Simulation summary

Cu2SnSe2S (space group Cc), elements: metals; r2SCAN+rVV10; energy of the cheapest swap of two unlike atoms: 0.98 eV